Compound & Space group & Theory & Density ρ [g/cm^3] & Mean nearest-neighbour (NN) spacing [angstrom] & Cell parameter a [angstrom] & Lattice parameter c [angstrom] & Average nearest-neighbor distance at the 6-coordinate Hg site [angstrom] \\
\hline
La2HgGeO6 & P4/mmm & GGA-PBEsol & 7.905 & 2.127 & 4.082 & 8.158 & 2.128 \\